{"formula": "Cu6Hg3As4S12", "sg": "R3", "xc": "HSE06", "Young's modulus [GPa]": 63.8, "shear modulus [GPa]": 24, "bulk modulus [GPa]": 57, "universal index of elastic anisotropy": 0.77}